Crystal, System, Functional, Remark, Initial-state In 1s binding-energy shift (relative to its element's mean in the defect-free film) [eV], Initial-state In 1s binding-energy shift (relative to the same atom without the defect) [eV]
amorphous InGaZnO4 of low density (4.75 g/cm³), "In atom (with a share of the trapped electrons; neighbours O at 2.12, 2.17 and 2.63 Å; nearest metal Zn at 2.73 Å; 2.98 Å from the defect) at interstitial H (charge -1; as a hydroxyl; nearest metals In at 2.5 Å, Zn at 2.5 Å, In at 2.8 Å, Ga at 2.9 Å and In at 3.0 Å)", r2SCAN, "not checked against measurements; a learned potential made the glass; metals trap two of the electrons, and in HSE06 such forms are almost never as stable as charge +1; without the cell's charged background, about 0.2 eV higher per unit of positive charge; with the core hole its sign may differ", 0.36, 0.20